DFT results

Li + Se system (two neutral atoms in free space), ΔE = E_pair − ΣE_atom, lowest electronic state identified
functional: scalar-relativistic CCSD(T)
remark: not checked against measurements
interaction energy at a separation of 0.1 Å: 7175.6 eV
interaction energy at a separation of 0.125 Å: 4988.0 eV
interaction energy at a separation of 0.15 Å: 3615.9 eV
interaction energy at a separation of 0.2 Å: 2059.4 eV
interaction energy at a separation of 0.25 Å: 1277.5 eV
interaction energy at a separation of 0.3 Å: 852.3 eV

an isolated pair of neutral Be and Pt atoms, lowest electronic state found, relative to the separate atoms
functional: scalar-relativistic CCSD(T)
remark: not checked against measurements
interaction energy at a separation of 0.45 Å: 682.0 eV
interaction energy at a separation of 0.5 Å: 497.8 eV
interaction energy at a separation of 0.6 Å: 280.5 eV

an isolated pair of neutral Cr and Mn atoms, lowest electronic state found, relative to the separate atoms
functional: scalar-relativistic LDA
remark: not checked against measurements
interaction energy at a separation of 1.1 Å: 23.14 eV
interaction energy at a separation of 1.2 Å: 10.07 eV
interaction energy at a separation of 1.3 Å: 3.000 eV
interaction energy at a separation of 1.4 Å: -0.506 eV
interaction energy at a separation of 1.5 Å: -1.936 eV
interaction energy at a separation of 1.6 Å: -2.246 eV

F + Ar system (two neutral atoms in free space), ΔE = E_pair − ΣE_atom, lowest electronic state identified
functional: scalar-relativistic r2SCAN
remark: not checked against measurements
interaction energy at a separation of 0.35 Å: 1062.4 eV
interaction energy at a separation of 0.4 Å: 776.2 eV
interaction energy at a separation of 0.45 Å: 587.7 eV
interaction energy at a separation of 0.5 Å: 450.0 eV
interaction energy at a separation of 0.6 Å: 254.6 eV
interaction energy at a separation of 0.7 Å: 143.0 eV

K + Ta system (two neutral atoms in free space), ΔE = E_pair − ΣE_atom, lowest electronic state identified
functional: scalar-relativistic PBE0
remark: not checked against measurements; lacks spin-orbit coupling, which matters here
interaction energy at a separation of 2.8 Å: -0.532 eV

Mg + W system (two neutral atoms in free space), ΔE = E_pair − ΣE_atom, lowest electronic state identified
functional: scalar-relativistic Hartree-Fock
remark: not checked against measurements
interaction energy at a separation of 0.25 Å: 8439.9 eV
interaction energy at a separation of 0.3 Å: 5357.1 eV
interaction energy at a separation of 0.35 Å: 3570.6 eV
interaction energy at a separation of 0.4 Å: 2482.8 eV
interaction energy at a separation of 0.45 Å: 1777.1 eV
interaction energy at a separation of 0.5 Å: 1291.1 eV

B + Cu system (two neutral atoms in free space), ΔE = E_pair − ΣE_atom, lowest electronic state identified
functional: scalar-relativistic PBE0
remark: not checked against measurements
interaction energy at a separation of 0.1 Å: 10239.8 eV
interaction energy at a separation of 0.125 Å: 7123.5 eV
interaction energy at a separation of 0.15 Å: 5173.6 eV
interaction energy at a separation of 0.2 Å: 2943.7 eV
interaction energy at a separation of 0.25 Å: 1805.7 eV
interaction energy at a separation of 0.3 Å: 1181.5 eV

an isolated pair of neutral Be and Au atoms, lowest electronic state found, relative to the separate atoms
functional: scalar-relativistic ωB97M-V
remark: not checked against measurements
interaction energy at a separation of 1 Å: 40.78 eV
interaction energy at a separation of 1.1 Å: 25.00 eV
interaction energy at a separation of 1.2 Å: 15.15 eV
interaction energy at a separation of 1.3 Å: 8.847 eV
interaction energy at a separation of 1.4 Å: 4.758 eV
interaction energy at a separation of 1.5 Å: 2.092 eV

He + Co system (two neutral atoms in free space), ΔE = E_pair − ΣE_atom, lowest electronic state identified
functional: scalar-relativistic PBE0
remark: not checked against measurements
interaction energy at a separation of 0.6 Å: 67.38 eV
interaction energy at a separation of 0.7 Å: 39.78 eV
interaction energy at a separation of 0.8 Å: 23.70 eV
interaction energy at a separation of 0.9 Å: 14.13 eV
interaction energy at a separation of 1 Å: 8.489 eV
interaction energy at a separation of 1.1 Å: 5.213 eV

Nb + Hf system (two neutral atoms in free space), ΔE = E_pair − ΣE_atom, lowest electronic state identified
functional: scalar-relativistic CCSD(T)
remark: not checked against measurements; lacks spin-orbit coupling, which matters here
interaction energy at a separation of 1.2 Å: 80.01 eV
interaction energy at a separation of 1.3 Å: 48.62 eV
interaction energy at a separation of 1.4 Å: 28.57 eV
interaction energy at a separation of 1.5 Å: 15.89 eV
interaction energy at a separation of 1.6 Å: 8.023 eV
interaction energy at a separation of 2 Å: -2.593 eV

Cu + Rh system (two neutral atoms in free space), ΔE = E_pair − ΣE_atom, lowest electronic state identified
functional: scalar-relativistic CCSD(T)
remark: not checked against measurements
interaction energy at a separation of 0.3 Å: 8269.7 eV
interaction energy at a separation of 0.35 Å: 5555.1 eV
interaction energy at a separation of 0.4 Å: 3846.4 eV
interaction energy at a separation of 0.45 Å: 2757.3 eV
interaction energy at a separation of 0.6 Å: 1053.1 eV
interaction energy at a separation of 0.7 Å: 576.4 eV

Mn + Cd system (two neutral atoms in free space), ΔE = E_pair − ΣE_atom, lowest electronic state identified
functional: scalar-relativistic PBE0
remark: not checked against measurements
interaction energy at a separation of 0.3 Å: 7746.6 eV
interaction energy at a separation of 0.35 Å: 5210.9 eV
interaction energy at a separation of 0.4 Å: 3632.7 eV
interaction energy at a separation of 0.45 Å: 2616.2 eV
interaction energy at a separation of 0.5 Å: 1933.4 eV
interaction energy at a separation of 0.6 Å: 1041.3 eV

Mg + Rh system (two neutral atoms in free space), ΔE = E_pair − ΣE_atom, lowest electronic state identified
functional: scalar-relativistic ωB97M-V
remark: not checked against measurements
interaction energy at a separation of 1.8 Å: 1.122 eV
interaction energy at a separation of 2 Å: -0.665 eV
interaction energy at a separation of 2.2 Å: -1.303 eV

In + Pb system (two neutral atoms in free space), ΔE = E_pair − ΣE_atom, lowest electronic state identified
functional: scalar-relativistic r2SCAN
remark: not checked against measurements
interaction energy at a separation of 0.9 Å: 544.5 eV
interaction energy at a separation of 1 Å: 347.9 eV
interaction energy at a separation of 1.1 Å: 224.6 eV

Kr + La system (two neutral atoms in free space), ΔE = E_pair − ΣE_atom, lowest electronic state identified
functional: scalar-relativistic MP2
remark: not checked against measurements; less sure, as one determinant describes the pair poorly
interaction energy at a separation of 2.2 Å: 4.406 eV

Ar + Lu system (two neutral atoms in free space), ΔE = E_pair − ΣE_atom, lowest electronic state identified
functional: scalar-relativistic LDA
remark: not checked against measurements
interaction energy at a separation of 0.7 Å: 548.4 eV
interaction energy at a separation of 0.8 Å: 336.2 eV
interaction energy at a separation of 0.9 Å: 210.0 eV
interaction energy at a separation of 1 Å: 134.9 eV
interaction energy at a separation of 1.1 Å: 89.25 eV
interaction energy at a separation of 1.2 Å: 59.91 eV